{"formula": "gaseous MnCp(CO)2(NH3)", "case": "name: amminedicarbonyl(cyclopentadienyl)manganese", "xc": "PBE0-D3(BJ)//ωB97X-D3(BJ)", "remark": "not checked against measurements", "ionisation energy (vertical) [eV]": 6.44, "VDE (fragmented anion, loosely held together) [eV]": 1.84}
{"formula": "HfO₂ with the monoclinic P21/c structure, La acceptors on 6.25% of the cation sublattice, O-site vacancies (1.56%) providing charge compensation", "case": "clamped to the polar phase's (111) plane at +1% biaxial strain, in its own lowest orientation, one quasi-random Hf30La2O63 cell", "xc": "DFT (PBEsol)", "remark": "not checked against measurements", "total energy relative to the ferroelectric orthorhombic (Pca2_1) film [meV per formula unit]": 26.1}
{"formula": "monoclinic ZrO2", "sg": "P21/c", "case": "N on O's site next to Sr on Zr's site, in its lowest form at each charge", "xc": "DFT (r2SCAN)", "remark": "the supercell may bias an open shell's anisotropy; not checked against measurements", "∂E^f/∂ε_biax, (001) plane, tensile ε > 0, q = +2, E_F = VBM [meV/%]": -145, "dE^f/dε under [100] uniaxial tension, charge state +2, E_F = E_V [meV/%]": -66}
{"formula": "HfSiO4 on Si(001)", "case": "Si dangling bond (backed by two Si and one O) (charge +1; 1.0 Å into the Si from the interface; nearest its centre are Si at 0.0 Å, O at 1.6 Å and Si at 2.3 Å) in a stack", "xc": "PBEsol on HSE06 geometries", "remark": "atoms' shifts narrowly missed their lab check; one small model of the interface", "defect-induced initial-state O 1s core-level shift for one atom 4.1 Å from the defect center [eV]": 0.33, "defect-induced initial-state O 1s core-level shift for one atom 4.2 Å from the defect center [eV]": 0.09}
{"formula": "cubic Y2O3", "sg": "Ia-3", "case": "N on O's site next to N on O's site, charge +2, spin 1, about C2 symmetry, nucleus: Y with 4 O at 2.18 to 2.21 Å and 2 N at 2.36 Å, 2.36 Å from the atom with the most spin", "xc": "DD-PBE0 on HSE06 geometries", "atomic spin population (Voronoi partitioning) [electrons]": 0.066}
{"formula": "the reaction CHCHCH* → C2H2* + CH* on Ni/Si-terminated NiSi(010) (axes b < a < c)", "xc": "r²SCAN+rVV10//rev-vdW-DF2", "remark": "the same calculation in rev-vdW-DF2 missed its lab check; the barrier may be too low, as DFT didn't follow the whole path", "forward barrier E_a,fwd, referenced to the adsorbed reactant [eV]": 0.98}
{"formula": "gas-phase dissociative ionization e⁻ + BPhCl2 → BCl2⁺ + Ph + 2 e⁻", "xc": "ωB97M-V//ωB97X-D3(BJ)", "remark": "not checked against measurements", "E_th (thermochemical, 0 K) [eV]": 12.39}
{"formula": "zinc-blende GaP", "sg": "F-43m", "case": "substitutional Sb on the Ga site (SbGa), charge 0, atom: P with 3 Ga at 2.39 Å and 1 Sb at 2.61 Å, 2.6 Å from the defect", "xc": "DFT (r2SCAN)", "ground-state partial charge on phosphorus from Bader analysis [e]": -0.77, "Δq_Bader(P) relative to the pristine bulk [e]": 0.03}
{"formula": "clean Au(111) single-crystal surface", "case": "ordered monolayer of the phosphonic acid C11H25O3P (R-PO(OH)2 → RPO3H* + ½ H2, R = undecyl), 3.43 molecules per nm², 1 per cell", "xc": "rev-vdW-DF2", "remark": "not checked against measurements; without the herringbone reconstruction", "per-molecule reaction energy ΔE_r (from the uncoated surface and gaseous reactant, ΔE_r < 0 favorable) [eV]": -1.24, "ΔE_rxn per unit area (vs uncoated surface + gas, negative if exothermic) [eV/nm²]": -4.3, "WF of the uncoated surface [eV]": 5.46}
{"formula": "gallium zinc oxide (amorphous, 1 Ga per 5 Zn)", "case": "Zn atom (bonded to 4 O; 3.70 Å from the defect) at interstitial H (charge -1; as H on metal; nearest metals Zn at 1.6 Å, Zn at 1.7 Å, Ga at 3.3 Å, Zn at 3.4 Å and Zn at 3.5 Å)", "xc": "DFT (r2SCAN)", "remark": "such values missed their lab check; a learned potential made the glass; usually not the lowest form at this charge; includes a lasting rearrangement of the glass", "electric quadrupole interaction constant C_Q(⁶⁷Zn) [MHz]": -11.3, "EFG tensor asymmetry": 0.42}
{"formula": "α-quartz SiO₂(0001) with 9.7 geminal silanol groups/nm², dosed with 2.8 HCl/nm²", "case": "one impact of a neutral 25 eV Ar atom, incident along the normal, aimed at a point 0.1 Å from the highest Si atom, on a line that passes 1.83 Å from H 1.2 Å above the top and 1.46 Å from H 0.7 Å above the top, slab at 0 K, depths below the host's highest atom, negative above it", "xc": "r²SCAN molecular dynamics", "remark": "the total energy wasn't well conserved; one trajectory, not a mean", "E_kin of the projectile at 1.2 fs [eV]": 25.01, "E_kin of the projectile at 7.1 fs [eV]": 24.94, "E_kin of the projectile at 13 fs [eV]": 24.66, "E_kin of the projectile at 19 fs [eV]": 24.07, "E_kin of the projectile at 25 fs [eV]": 23.32, "E_kin of the projectile at 31.1 fs [eV]": 21.76}
{"formula": "amorphous indium gallium zinc oxide with an atomic ratio of In:Ga:Zn = 2:1:3", "case": "Zn atom (bonded to 4 O; 3.93 Å from the defect) at an O vacancy holding two H (charge +2; as one H on metal and a hydroxyl; the missing O was bonded to 4 In; nearest metals In at 2.2 Å, In at 2.2 Å, In at 2.5 Å, Zn at 3.0 Å and In at 3.1 Å)", "xc": "DFT (r2SCAN)", "remark": "not checked against measurements; a learned potential made the glass; includes a lasting rearrangement of the glass; without the cell's charged background, about 0.2 eV higher per unit of positive charge; with the core hole its sign may differ", "initial-state Zn 1s core-level binding energy shift relative to the Zn average in the defect-free film [eV]": -0.37, "Zn 1s binding energy shift without final-state effects, relative to the same atom in the absence of the defect [eV]": 0.21}
{"formula": "gallium zinc oxide (amorphous, 1 Ga per 1 Zn)", "case": "O atom (neighbours Ga at 1.85 Å (which has 4 O), Ga at 1.89 Å (4 O), Ga at 1.98 Å (3 O); 3.07 Å from the defect) at an O vacancy (charge 0; the missing O was bonded to 1 Ga and 3 Zn; nearest metals Zn at 1.6 Å, Ga at 1.6 Å, Zn at 1.8 Å, Ga at 3.0 Å and Zn at 3.0 Å), 1 eV broadening, energy scale calibrated to ZnO's measured peak", "xc": "r²SCAN with half a core hole", "remark": "such values missed their lab check; a learned potential made the glass", "O K-edge absorption threshold (taken at a cross-section of 0.25 Mb) [eV]": 532.60, "center of mass of the O K-edge XAS spectrum between 528 and 548 eV [eV]": 539.10, "oxygen K-shell absorption peak energy E_p (only peak) [eV]": 537.9}
{"formula": "(0001) face of hexagonal-phase La₂O₃ after hydroxylation, with OH at an areal density of 10.0 nm⁻²", "case": "intact adsorbed iPrOH, coverage 0.83 per nm²", "xc": "r²SCAN on r²SCAN+rVV10 geometries", "remark": "one of several forms of this termination; the surface is metastable, as it has a lower form", "change in vacuum level on adsorption (after minus before) [eV]": 0.00}
{"formula": "amorphous indium gallium zinc oxide with an atomic ratio of In:Ga:Zn = 4:1:1", "case": "O atom (bonded to 1 In and 2 Zn; 3.16 Å from the defect) at an O vacancy holding one H (charge +1; as H on metal; the missing O was bonded to 2 In, 1 Ga and 1 Zn; nearest metals Ga at 1.9 Å, In at 2.3 Å, Zn at 2.5 Å, In at 2.7 Å and In at 3.9 Å)", "xc": "HSE06 on r²SCAN geometries", "remark": "such values missed their lab check; a learned potential made the glass", "¹⁷O C_Q [MHz]": 4.88}
{"formula": "alpha-Al₂O₃", "sg": "R-3c", "case": "substitutional C on the O site neighboring interstitial H (C_O–Hᵢ), net spin 0 μB at charge +3 and 1 μB at charge +2, in a metastable form at charge +2", "xc": "HISS + one-dimensional multiphonon theory with HSE06 coupling", "remark": "it has rearranged away from the named sites; one charge is never the lowest (negative U); the carrier changes its orbital on the way; one vibration describes it poorly; other routes probably dominate; the repulsion is overstated; such values missed their lab check badly, and real capture can be far faster", "direct NMP hole capture cross section, 300 K, charge state +2 [cm²]": 8.1e-23}
{"formula": "Li-doped ZnSe (F-43m, 6.9×10²⁰ cm⁻³, 3.12% of Zn sites substituted)", "case": "periodic array of neutral dopants, at the undoped r2SCAN lattice, no spin-orbit coupling", "xc": "LAK on r²SCAN geometries", "remark": "the same calculation in HSE06 missed its lab check", "absorption-edge blueshift [eV]": 0.315, "m*_h,opt [mₑ]": 0.742, "plasma energy E_p without background dielectric screening [eV]": 1.13}
{"formula": "interstitial hydrogen near the interface between Al₂O₃ and Ge(001)", "case": "3.9 Å into the Ge from interface 1, the upper (001) face of Ge against Al2O3, bonded to 2 Ge at charge +1, bonded to 1 Ge at charge -1", "xc": "hybrid DFT (HSE06)", "remark": "one site in one model; a metastable level; this method missed its lab check", "thermodynamic charge-state transition energy (0/-1) measured from the valence band top of amorphous Al₂O₃ [eV]": 2.57, "thermodynamic transition level (0/-1), energy below the conduction band minimum of amorphous Al₂O₃ [eV]": 2.87}
{"formula": "gaseous MoCp(CO)(NO)", "case": "name: carbonyl(cyclopentadienyl)(nitrosyl)molybdenum", "xc": "binary-encounter-Bethe (BEB) theory on G0W0 levels//ωB97X-D3(BJ)", "remark": "not checked against measurements", "ionization rate constant K_iz for Maxwellian electrons at T_e = 2 eV [m³/s]": 1.5e-15, "ionization rate constant K_iz for Maxwellian electrons at T_e = 3 eV [m³/s]": 8.4e-15, "ionization rate constant K_iz for Maxwellian electrons at T_e = 5 eV [m³/s]": 4.2e-14, "ionization rate constant K_iz for Maxwellian electrons at T_e = 10 eV [m³/s]": 1.8e-13}
{"formula": "amorphous GeS2", "case": "reaction Ge-S + H2S → Ge-SH + H-S of one molecule with one Ge-S bond, at one 2.15 Å bond picked for a low transition state, with the attacked Ge bonded to 3 S, and the leaving S to 2 Ge at an angle of 105° to the bond", "xc": "r²SCAN+rVV10", "remark": "a learned potential made the glass; the attacked bond doesn't fully break", "ZPE correction to the TS energy (relative to the gas-phase molecule and the empty glass) [eV]": -0.01, "ZPVE contribution to the reaction energy ΔE_r (w.r.t. the gas-phase reactant and guest-free glass) [eV]": 0.06}
{"formula": "amorphous indium gallium zinc oxide with an atomic ratio of In:Ga:Zn = 2:3:1", "case": "O atom (bonded to 1 In and 2 Ga at 1.82 to 2.17 Å), defect-free, quenched sample 6", "xc": "DFT (r2SCAN)", "remark": "such values missed their lab check; a learned potential made the glass", "¹⁷O C_Q [MHz]": 4.94, "EFG tensor asymmetry": 0.25}
{"formula": "RuAl(110)-supported Re_3 cluster (bare support)", "case": "lowest form found, unreacted with the surface", "xc": "r²SCAN+rVV10", "remark": "this method missed its lab check; the program warned about an electronic state; the slab's magnetism may be an artefact", "energy gain per atom on clustering of isolated adatoms (positive if clustering is favorable) [eV]": 0.45, "energy cost of splitting off one atom as an isolated adatom [eV]": 0.62, "excess energy per atom relative to the bulk metal [eV]": 1.88, "E_b/n relative to isolated gas-phase atoms (positive = bound) [eV]": 6.08}
{"formula": "near-interfacial B atom occupying one C site in a stack of SiO₂ on the polar planes of 4H-SiC", "case": "1.3 Å into the 4H-SiC from interface 1, the Si face, (0001), of 4H-SiC against SiO2, at a site bonded to 4 Si", "xc": "hybrid DFT (HSE06)", "remark": "one site in one model; one charge is only metastable; includes a wider rearrangement of the stack; this method missed its lab check; includes rebonding", "optical transition level for charge +1 → 0 above E_V of 4H-SiC [eV]": 2.32, "E_rel (q: +1 → 0, after the vertical transition) [eV]": 3.16, "mass-weighted atomic displacement on charge capture or emission, ΔQ (+1/0) [amu^½ Å]": 14.3}
{"formula": "TiAlN₂", "sg": "I4₁/amd", "case": "interstitial Br diffusion, at rest Br takes a site of N and pushes that atom out, at the highest saddle for diffusion in three dimensions, Br next to 4 N and 2 Al and 2 Ti, host Al displaced off the lattice sites", "xc": "DFT (r2SCAN)", "Br Bader charge [e]": -0.50, "Br Bader volume [Å³]": 15.0}